Computed values

DFT-PBEsol run on trigonal BaV2F6 (P-31m, #162) (remark: not the ground state) finished: net magnetic moment μ = 0.7 μ_B/atom
DFT (r2SCAN) run on Ta8Rh, (110)-oriented slab, ~14 Å thick, outermost Ta replaced by V finished: net magnetic moment μ = 0.5 μ_B/atom
hybrid DFT (HSE06) run on tetragonal SmSF(1 0 0) (P4/nmm, #129), 3.9-Å-thick slab finished: net magnetic moment μ = 1.7 μ_B/atom
DFT (r2SCAN) run on tetragonal MnCo5Zn2(1 0 0) (I4/mmm, #139), 6.0-Å-thick slab finished: net magnetic moment μ = 1.5 μ_B/atom
hybrid DFT (HSE06) run on monoclinic Ti3WO8 (P2, #3) finished: net magnetic moment μ = 0.2 μ_B/atom
DFT (r2SCAN) run on hexagonal Mg2Eu (P63/mmc, #194) finished: net magnetic moment μ = 2.5 μ_B/atom
hybrid DFT (HSE06) run on orthorhombic MnSbS2Cl(0 1 0) (Pnma, #62), 3.8-Å-thick slab (remark: not the ground state) finished: net magnetic moment μ = 1.0 μ_B/atom
DFT-PBEsol run on rhombohedral SrCaRuCuO6 (R3, #146) finished: net magnetic moment μ = 0.1 μ_B/atom